| compound | space group | functional | remark | energy of formation [eV/atom] |
|---|---|---|---|---|
| Hf3S | P6322 | r²SCAN | - | -0.71 |
| PtPdTm₂P₂ | No. 115 | PBEsol | - | -0.86 |
| In7NAs6 | R3m | vdW-DF | doubtful: it includes the strain energy of another functional's geometry | -0.09 |
| Zn₂MgK₃As₃O₁₂ | No. 5 | PBEsol | - | -1.71 |